cubic GaP ((110) plane strained biaxially by +1%) was studied in GGA-PBEsol, where its density equals 4.105 g/cm³, its mean distance to the nearest neighbour equals 2.360 Å, its shortest distance from Ga to its first shell of neighbours equals 2.360 Å, its longest distance from Ga to its first shell of neighbours equals 2.371 Å and its strain normal to the (110) plane equals -0.522 %. When unstrained GaP (cubic -43m, F-43m) is measured, the density is 4130 kg/m³.